We ran r2SCAN on Mg2PdIn in P63/mmc and found that its optical reflectivity R at 450 nm is 58 %, its optical reflectivity R at 550 nm is 60 %, its optical reflectivity R at 633 nm is 59 % and its optical reflectivity R at 650 nm is 60 %.